{"formula": "baddeleyite (ZrO2)", "case": "Y dopant on a Zr site adjacent to an O-site vacancy, minimum-energy configuration at every charge state", "xc": "HSE06 hybrid DFT", "remark": "the supercell may bias an open shell's anisotropy; its two charges lie on unlike sites or axes; not checked against measurements", "transition level above the valence band top at a hydrostatic volume change of -1.5% (+1/0) [eV]": 3.878, "transition level above the valence band top at a hydrostatic volume change of +1.5% (+1/0) [eV]": 3.910, "transition level above the valence band top at -2% biaxial strain in the (001) plane (+1/0) [eV]": 3.958, "transition level above the valence band top at +2% biaxial strain in the (001) plane (+1/0) [eV]": 3.894, "transition level above the valence band top at -1% strain under uniaxial stress along [100] (+1/0) [eV]": 3.914, "transition level above the valence band top at +1% strain under uniaxial stress along [100] (+1/0) [eV]": 3.864}
{"formula": "GaN", "case": "As dopant on a N site adjacent to a Cd dopant on a Ga site, minimum-energy configuration at every charge state", "xc": "HSE06 hybrid DFT", "remark": "the pair may not be bound; its two charges lie on unlike sites or axes; not checked against measurements", "transition level above the valence band top at a hydrostatic volume change of -1.5% (0/-1) [eV]": 1.617, "transition level above the valence band top at a hydrostatic volume change of +1.5% (0/-1) [eV]": 1.560, "transition level above the valence band top at -2% biaxial strain in the (001) plane (0/-1) [eV]": 1.788, "transition level above the valence band top at +2% biaxial strain in the (001) plane (0/-1) [eV]": 1.286, "transition level above the valence band top at -1% strain under uniaxial stress along [100] in the most favourable orientation (0/-1) [eV]": 1.616, "transition level above the valence band top at +1% strain under uniaxial stress along [100] in the most favourable orientation (0/-1) [eV]": 1.580}
{"formula": "monoclinic HfO2", "sg": "P21/c", "case": "Ta on Hf's site next to interstitial N, in its lowest form at each charge", "xc": "HSE06 hybrid DFT", "remark": "the pair may not be bound; not checked against measurements", "transition level above the valence band top at a hydrostatic volume change of -1.5% (+2/0) [eV]": 2.239, "transition level above the valence band top at a hydrostatic volume change of +1.5% (+2/0) [eV]": 2.147, "transition level above the valence band top at -2% biaxial strain in the (001) plane (+2/0) [eV]": 2.148, "transition level above the valence band top at +2% biaxial strain in the (001) plane (+2/0) [eV]": 2.259, "transition level above the valence band top at -1% strain under uniaxial stress along [100] (+2/0) [eV]": 2.225, "transition level above the valence band top at +1% strain under uniaxial stress along [100] (+2/0) [eV]": 2.143}
{"formula": "Si", "case": "S at a substitutional site adjacent to Sn at a substitutional site, minimum-energy configuration at every charge state", "xc": "HSE06 hybrid DFT", "transition level above the valence band top at a hydrostatic volume change of -1.5% (+1/0) [eV]": 0.930, "transition level above the valence band top at a hydrostatic volume change of +1.5% (+1/0) [eV]": 0.955, "transition level above the valence band top at -2% biaxial strain in the (001) plane in the most favourable orientation (+1/0) [eV]": 0.789, "transition level above the valence band top at +2% biaxial strain in the (001) plane in the most favourable orientation (+1/0) [eV]": 0.757, "transition level above the valence band top at -1% strain under uniaxial stress along [110] in the most favourable orientation (+1/0) [eV]": 0.855, "transition level above the valence band top at +1% strain under uniaxial stress along [110] in the most favourable orientation (+1/0) [eV]": 0.894}